DFT results

Crystal  Symmetry  Functional  Result
SrScOsO6  P312  r2SCAN meta-GGA  electric field gradient V_zz at Os 15.1 ×10²¹ V/m²; Os quadrupolar asymmetry parameter η_Q 0.07; magnitude of C_Q(Os) 313 MHz; Os NQR frequency ν_NQR (highest line) 157 MHz
SrMg2PtIn  I4mm  r2SCAN meta-GGA  electric field gradient V_zz at Pt -15.0 ×10²¹ V/m²; Pt quadrupolar asymmetry parameter η_Q 0.00
CaIrGe2  Immm  r2SCAN meta-GGA  electric field gradient V_zz at Ir -22.0 ×10²¹ V/m²; Ir quadrupolar asymmetry parameter η_Q 0.45; magnitude of C_Q(Ir) 435 MHz; Ir NQR frequency ν_NQR (highest line) 225 MHz
PdAu2Zn6  Immm  r2SCAN meta-GGA  electric field gradient V_zz at Au 14.5 ×10²¹ V/m²; Au quadrupolar asymmetry parameter η_Q 0.17